Simulation summary

crystal & theory & density of states within about 0.2 eV of the Fermi level [states/eV per atom] \\
\hline
ε-nickel nitride & optB88-vdW & 0.605 \\